DFT results

RbTlPdF<sub>3</sub>Br in Pm, no. 6, +2% biaxial strain in the (001) plane, other dimensions held
functional: DFT (r2SCAN)
mean nearest-neighbour distance: 2.296 Å
distance from rubidium to the closest atom in its first coordination shell: 2.845 Å
distance from Rb to its farthest first-shell neighbor: 2.950 Å